tetragonal HgAl2SiP4 (#121)
functional: HSE
theoretical direct band gap: 2.42 eV
theoretical band gap including spin-orbit coupling: 2.36 eV
crystallographic density D_x: 4.07 g/cm³
energy relative to competing phases: -5 meV atom⁻¹